Computed values

formula; symmetry; theory; CBM effective mass [m0]
C26H22N4O4; P-1, #2; r2SCAN+rVV10; 2.90
H2I2Mn; C2/m, #12; r2SCAN+U+rVV10; 1.20
FeAl2I8 (iron aluminum iodide); C2/m, #12; r2SCAN+U+rVV10; 42.00
Mg3(PO4)2·22H2O; P-1, #2; r2SCAN+rVV10; 0.52
O6SbScZn2; R3, #146; r2SCAN; 0.35
Be2MnF6 (beryllium manganese fluoride); C2/c, #15; r2SCAN+U; 0.66
dellaite (Ca6H2O13Si3); -; r2SCAN; 0.55
C10H12Ag2N2O6S8; P2_1/c, #14; r2SCAN+rVV10; 3.00